Crystal, Symmetry, Theory, Remark, Result, experimental value
PtSeTe on MoTeS, -, HSE06 with r2SCAN's spin-orbit shift, "unreliable, as it has next to no gap", theoretical Eg(MoTeS) 1.49 eV; theoretical Eg(PtSeTe) 1.13 eV, -
trigonal Se(10-10) on monoclinic MnPS3(001), -, r2SCAN+rVV10, -, interface separation energy 0.209 J m⁻²; d_min (film–substrate) 3.37 Å; interfacial dipole energy 0.0909 eV, -
orthorhombic CaTiO3, Pnma, hybrid DFT (HSE06), -, theoretical energy band gap 3.92 eV, band gap = 3.4 eV (n-type)
"cubic GeTe(100)/trigonal CaZn2As2(0001), fit 2", -, r2SCAN+rVV10 with HSE06 band edges, -, VBO (GeTe − CaZn2As2) 0.268 eV; CBO (GeTe − CaZn2As2) -0.664 eV, -
K on InAlAs2(001), -, DFT (r2SCAN), -, interfacial energy σ -0.263 J m⁻², -
cubic Mg2GeO4(110) on cubic BaSnO3(110), -, r2SCAN+rVV10, -, interface separation energy 3.35 J m⁻²; d_min (film–substrate) 1.78 Å; interfacial dipole energy 0.877 eV, -
cubic Li2O(111)/orthorhombic BiTaO4(010), -, r2SCAN+rVV10 with HSE06 band edges, -, VBO (Li2O − BiTaO4) -0.155 eV; CBO (Li2O − BiTaO4) 2.30 eV, -
chalcopyrite zinc silicon arsenide, "I-42d, tetragonal", r2SCAN+rVV10, -, incompressibility 80 GPa, -
cubic ZnRh2O4(100)/cubic RbCaF3(100), -, r2SCAN+rVV10 with HSE06 band edges, -, VBO (ZnRh2O4 − RbCaF3) 2.25 eV; CBO (ZnRh2O4 − RbCaF3) -3.54 eV, -
orthorhombic ThS2(001)/orthorhombic Ag2GeS3(100), -, r2SCAN+rVV10 with HSE06 band edges, -, VBO (ThS2 − Ag2GeS3) -0.0939 eV; CBO (ThS2 − Ag2GeS3) -0.0667 eV, -
cubic K2SiF6(111)/tetragonal SnO2(101), -, r2SCAN+rVV10 with HSE06 band edges, -, VBO (K2SiF6 − SnO2) -1.24 eV; CBO (K2SiF6 − SnO2) 6.11 eV, -
Fm-3m CsH(100) on C2/c BiVO4(010), -, r2SCAN+rVV10, -, interface separation energy 0.500 J m⁻²; d_min (film–substrate) 1.89 Å; interfacial dipole energy -1.90 eV, -